DFT results

R3m BaTiO3(11-20) on Pnnm InS(010) by r²SCAN+rVV10 → interfacial work of separation 1.03 J m-2, d_min (film–substrate) 2.13 Å, dipole potential step across the interface -2.37 eV
cubic SiC2N4(110) deposited on cubic AlAs(110) by r²SCAN+rVV10 → interfacial work of separation 0.772 J m-2, d_min (film–substrate) 1.86 Å, dipole potential step across the interface 0.886 eV
orthorhombic TaVO5(100) deposited on hexagonal MoSe2(0001) by r²SCAN+rVV10 → interfacial work of separation 0.163 J m-2, d_min (film–substrate) 3.07 Å, dipole potential step across the interface 0.792 eV
cubic LiCl(100) deposited on trigonal MgBe2N2(0001) by r²SCAN+rVV10 → interfacial work of separation 0.289 J m-2, d_min (film–substrate) 2.79 Å, dipole potential step across the interface -0.214 eV
P63/mmc Be(0001) on F-43m BeS(110) by r²SCAN+rVV10 (remark: this method failed a lab check: work of separation) → interfacial work of separation 0.468 J m-2
zinc-blende AlSb(110) deposited on tetragonal SnO2(110) by r²SCAN+rVV10 → interfacial work of separation 1.27 J m-2, d_min (film–substrate) 1.78 Å, dipole potential step across the interface -1.47 eV
hexagonal AlN(0001)A deposited on hexagonal MoS2(0001) by r²SCAN+rVV10 → interfacial work of separation 0.791 J m-2, d_min (film–substrate) 2.53 Å, dipole potential step across the interface 0.00315 eV
Fm-3m KCl(100) on P63/m Ba4Ta2O9(10-12) by r²SCAN+rVV10 → interfacial work of separation 0.551 J m-2, d_min (film–substrate) 2.48 Å, dipole potential step across the interface -0.0527 eV
L12 HfIr3(100) deposited on cubic Fe(100) by r²SCAN+rVV10 → interfacial work of separation 6.60 J m-2, d_min (film–substrate) 2.55 Å, contact potential across the interface 1.36 eV
hexagonal BeO(10-10) deposited on tetragonal Sr4As2O(110) by r²SCAN+rVV10 → interfacial work of separation 0.821 J m-2, d_min (film–substrate) 2.37 Å, dipole potential step across the interface 1.40 eV
monoclinic LaTaO4(100) deposited on cubic CdTe(110) by r²SCAN+rVV10 → interfacial work of separation 0.369 J m-2, d_min (film–substrate) 2.27 Å, dipole potential step across the interface -0.497 eV
cubic SrPd2(110) deposited on orthorhombic CaTiO3(001) by r²SCAN+rVV10 (remark: this method failed a lab check: work of separation) → interfacial work of separation 1.31 J m-2
bcc W(100) deposited on cubic TaN(100) by r²SCAN+rVV10 → interfacial work of separation 6.41 J m-2, d_min (film–substrate) 2.14 Å, contact potential across the interface 1.10 eV
P42/mnm MgF2(110) on P63/mmc MoTe2(0001), fit 2 by r²SCAN+rVV10 → interfacial work of separation 0.269 J m-2, d_min (film–substrate) 3.13 Å, dipole potential step across the interface -0.160 eV
fcc Pd(111) deposited on rhombohedral Ga2O3(0001) by r²SCAN+rVV10 (remark: this method failed a lab check: work of separation) → interfacial work of separation 1.76 J m-2
cubic CuBr(110) deposited on cubic GaAs(110) by r²SCAN+rVV10 → interfacial work of separation 0.911 J m-2, d_min (film–substrate) 2.29 Å, dipole potential step across the interface 0.134 eV
Fm-3m Rb2PtCl6(111) on Fm-3m Cs2PtCl6(111) by r²SCAN+rVV10 → interfacial work of separation 0.353 J m-2, d_min (film–substrate) 3.52 Å, dipole potential step across the interface 0.191 eV
marcasite-type NiSb2(101) deposited on zinc-blende AlSb(110) by r²SCAN+rVV10 (remark: this method failed a lab check: work of separation) → interfacial work of separation 0.970 J m-2
I-42d CuAlS2(110) on P21/m PbTi3O7(100) by r²SCAN+rVV10 → interfacial work of separation 1.01 J m-2, d_min (film–substrate) 1.73 Å, dipole potential step across the interface 1.30 eV
Ce(001) on a ThO2(111) (fluorite structure) substrate by r²SCAN+rVV10 (remark: this method failed a lab check: a work of adhesion's change between two substrates) → interfacial work of separation 1.27 J m-2, effective work of adhesion min(W_sep, 2γ_metal) 1.27 J m-2, Young contact angle θ_Y 97.6 degrees
P-3m1 Nd2O2S(0001) on P63/mmc WS2(0001) by r²SCAN+rVV10 → interfacial work of separation 0.411 J m-2, d_min (film–substrate) 2.91 Å, dipole potential step across the interface -0.0210 eV
trigonal MgCl2(0001) deposited on trigonal Er2O2Se(0001) by r²SCAN+rVV10 → interfacial work of separation 0.389 J m-2, d_min (film–substrate) 3.15 Å, dipole potential step across the interface -0.559 eV
fluorite CaF2(111) deposited on trigonal Ho2O2Se(0001) by r²SCAN+rVV10 → interfacial work of separation 1.67 J m-2, d_min (film–substrate) 2.26 Å, dipole potential step across the interface -0.117 eV
cubic NaF(100) deposited on rock-salt MgO(100) by r²SCAN+rVV10 → interfacial work of separation 0.317 J m-2, d_min (film–substrate) 2.36 Å, dipole potential step across the interface -0.766 eV